Computed values

| Crystal | System | Functional | Remark | Saddle-point energy with respect to the gaseous reactant [eV] | ETS(covered) − ETS(clean), both relative to the gas phase [eV] |
|---|---|---|---|---|---|
| the reaction MoOCl4* → MoOCl3* + Cl* on Mo(321) precovered with 16.2 B per nm² | 1.11 nm² cell | r2SCAN+rVV10//rev-vdW-DF2 | the same calculation in rev-vdW-DF2 missed its lab check on clean surfaces' barriers; the search may have missed a lower arrangement of the layer | -4.00 | 3.54 |